Computed values

IrNi2Cu (space group Pmmm)
functional: optB88-vdW
magnetic moment per atom: 0.12 μB/atom

In3GaTe4, freestanding sheet, -3% in-plane biaxial strain
functional: HSE06
calculated minimum direct band gap: 2.112 eV